ZrTa<sub>3</sub>Si<sub>2</sub> (zirconium tantalum silicide) (Pmc2<sub>1</sub>, no. 26), +3% biaxial strain in the (001) plane, other dimensions held by optB88-vdW → average DOS within approximately ±0.4 eV of the Fermi level 0.633 states/eV per atom
Li<sub>4</sub>CSe<sub>6</sub>O (P31m, no. 157), on the lattice of Li4CS6O by PBE+D4 (remark: doubtful) → average DOS within approximately ±0.4 eV of the Fermi level 0.280 states/eV per atom
NbSiC<sub>2</sub> (P3m1, no. 156) by DFT-r2SCAN → average DOS within approximately ±0.4 eV of the Fermi level 0.372 states/eV per atom
Al4B4N7As (Pm) by TPSS → average DOS within approximately ±0.4 eV of the Fermi level 0.056 states/eV per atom
NbWSi<sub>4</sub> (niobium tungsten silicide) (P2<sub>1</sub>/m, no. 11), +2.4% biaxial strain in the (001) plane, other dimensions held by DFT-PBEsol → average DOS within approximately ±0.4 eV of the Fermi level 0.272 states/eV per atom, strain energy per atom 25.41 meV per atom, average in-plane stress (σ<sub>xx</sub> + σ<sub>yy</sub>)/2 (tensile > 0) 11.70 GPa
ordered VTa<sub>0.5</sub>Nb<sub>0.5</sub>O<sub>4</sub> (C2/m, no. 12) by optB88-vdW → average DOS within approximately ±0.4 eV of the Fermi level 0.546 states/eV per atom, spin polarisation in the vicinity of the Fermi level 85.85 %, highest spin magnetic moment among all atomic sites 1.635 μB
MgCo<sub>6</sub>Si<sub>4</sub>Ge<sub>2</sub> (P3m1, no. 156), -2% biaxial strain in the (0001) plane by optB86b-vdW → average DOS within approximately ±0.4 eV of the Fermi level 0.512 states/eV per atom
Gd-Fe-Al compound GdFe<sub>4</sub>Al<sub>8</sub> (I4/mmm, no. 139), -2.4% biaxial strain in the (001) plane by PBE+U → average DOS within approximately ±0.4 eV of the Fermi level 0.572 states/eV per atom, spin polarisation in the vicinity of the Fermi level -25.90 %, highest spin magnetic moment among all atomic sites 6.869 μB
WVS₄ (P3̄m1), +2% biaxial strain in the (0001) plane by DFT (LDA) → average DOS within approximately ±0.4 eV of the Fermi level 0.399 states/eV per atom, highest spin magnetic moment among all atomic sites 0.020 μB
PbSi<sub>5</sub>C<sub>3</sub>Ge<sub>3</sub> (P3m1, no. 156) by DFT-r2SCAN → average DOS within approximately ±0.4 eV of the Fermi level 0.269 states/eV per atom
HfSn<sub>3</sub>S<sub>8</sub> (hafnium tin sulfide) (Cmmm, no. 65), at 1.5 GPa by DFT-PBEsol → average DOS within approximately ±0.4 eV of the Fermi level 0.418 states/eV per atom
Cu<sub>6</sub>SeS<sub>5</sub> (P3m1, no. 156), +1.5% shear strain between [0001] and [1-100] by DFT-PBE → average DOS within approximately ±0.4 eV of the Fermi level 0.310 states/eV per atom
Ba<sub>2</sub>CuCrF<sub>8</sub> (barium copper chromium fluoride) (Fmmm, no. 69), -0.75% biaxial strain in the (100) plane by DFT-PBE (remark: doubtful) → average DOS within approximately ±0.4 eV of the Fermi level 0.389 states/eV per atom, spin polarisation in the vicinity of the Fermi level 43.38 %
NbW<sub>2</sub>Mo<sub>3</sub>C<sub>6</sub> (niobium tungsten molybdenum carbide) (P3m1, no. 156), +1.5% uniaxial strain along [11-20] by DFT-PBE → average DOS within approximately ±0.4 eV of the Fermi level 0.294 states/eV per atom, strain energy per atom 3.234 meV per atom, uniaxial stress (tension positive) 6.744 GPa
Co3Ni5Si8 (Pm), -1% uniaxial strain along [001] by LAK → average DOS within approximately ±0.4 eV of the Fermi level 0.288 states/eV per atom
NbMo2ReS8 (P-6m2), -2.25% biaxial strain in the (0001) plane by DFT-PBEsol → average DOS within approximately ±0.4 eV of the Fermi level 0.405 states/eV per atom, highest spin magnetic moment among all atomic sites 0.000 μB
HfNbTi<sub>2</sub>O<sub>8</sub> (hafnium niobium titanium oxide) (Cm, no. 8), -0.8% biaxial strain in the (100) plane by DFT-PBEsol (remark: doubtful) → average DOS within approximately ±0.4 eV of the Fermi level 0.305 states/eV per atom
TiMo<sub>2</sub>SnS<sub>8</sub> (titanium molybdenum tin sulfide) (C2/m, no. 12), +2.25% uniaxial strain along [100] by DFT-PBEsol → average DOS within approximately ±0.4 eV of the Fermi level 0.482 states/eV per atom, strain energy per atom 2.364 meV per atom, uniaxial stress (tension positive) 1.735 GPa
Si5GeP8 (Pm), +1.5% biaxial strain in the (010) plane by PBE+D3 → average DOS within approximately ±0.4 eV of the Fermi level 0.150 states/eV per atom
Ni-Cu-Al compound Ni<sub>3</sub>Cu<sub>4</sub>Al<sub>5</sub> (Cmm2, no. 35) by DFT-PBE → average DOS within approximately ±0.4 eV of the Fermi level 0.460 states/eV per atom
RuNbMo<sub>2</sub>O<sub>10</sub> (ruthenium niobium molybdenum oxide) (P4mm, no. 99) by DFT-PBE → average DOS within approximately ±0.4 eV of the Fermi level 0.299 states/eV per atom
Mo3ReS5Se3 (P3m1), +0.8% biaxial strain in the (0001) plane by PBE+D3(BJ) → average DOS within approximately ±0.4 eV of the Fermi level 0.244 states/eV per atom, spin polarisation in the vicinity of the Fermi level 17.21 %, highest spin magnetic moment among all atomic sites 0.403 μB, strain energy per atom 1.249 meV per atom, average in-plane stress (σ<sub>xx</sub> + σ<sub>yy</sub>)/2 (tensile > 0) 1.599 GPa
W<sub>2</sub>TiMoSe<sub>8</sub> (tungsten titanium molybdenum selenide) (Pmm2, no. 25), +2% biaxial strain in the (010) plane by PBE+D3(BJ) → average DOS within approximately ±0.4 eV of the Fermi level 0.317 states/eV per atom, strain energy per atom 9.872 meV per atom, average in-plane stress (σ<sub>xx</sub> + σ<sub>yy</sub>)/2 (tensile > 0) 3.912 GPa
TiNbCrN<sub>3</sub> (titanium niobium chromium nitride) (P3m1, no. 156) by DFT-r2SCAN → average DOS within approximately ±0.4 eV of the Fermi level 0.355 states/eV per atom, spin polarisation in the vicinity of the Fermi level -13.95 %, highest spin magnetic moment among all atomic sites 2.578 μB
Zr<sub>6</sub>CAs<sub>5</sub> (C2/m, no. 12) by DFT-PBEsol (remark: doubtful) → average DOS within approximately ±0.4 eV of the Fermi level 0.350 states/eV per atom
Ba3IrMn2O9 (R3m) by DFT-PBEsol (remark: doubtful) → average DOS within approximately ±0.4 eV of the Fermi level 0.304 states/eV per atom, spin polarisation in the vicinity of the Fermi level -43.58 %
Co<sub>3</sub>NiSi<sub>8</sub> (cobalt nickel silicide) (C2/m, no. 12), +2% uniaxial strain along [100], other dimensions held by DFT (LDA) → average DOS within approximately ±0.4 eV of the Fermi level 0.298 states/eV per atom
NbTi<sub>2</sub>Mo<sub>3</sub>N<sub>6</sub> (niobium titanium molybdenum nitride) (P3m1, no. 156), at 2.5 GPa by DFT-PBE → average DOS within approximately ±0.4 eV of the Fermi level 0.528 states/eV per atom
V<sub>5</sub>MoN<sub>6</sub> (vanadium molybdenum nitride) (P-6m2, no. 187), on the lattice of Nb5MoN6 by DFT-PBEsol → average DOS within approximately ±0.4 eV of the Fermi level 0.359 states/eV per atom
W<sub>2</sub>TiReS<sub>8</sub> (tungsten titanium rhenium sulfide) (P3m1, no. 156) by PBE+D3(BJ) (remark: doubtful) → average DOS within approximately ±0.4 eV of the Fermi level 0.300 states/eV per atom, spin polarisation in the vicinity of the Fermi level 12.12 %, highest spin magnetic moment among all atomic sites 0.292 μB
ordered Pd<sub>2</sub>Ge<sub>0.75</sub>Si<sub>0.25</sub> (Pmm2, no. 25), at 16 GPa by WC → average DOS within approximately ±0.4 eV of the Fermi level 0.418 states/eV per atom
Ru2Hg2O7 (Fd-3m) by r2SCAN+rVV10 → average DOS within approximately ±0.4 eV of the Fermi level 0.657 states/eV per atom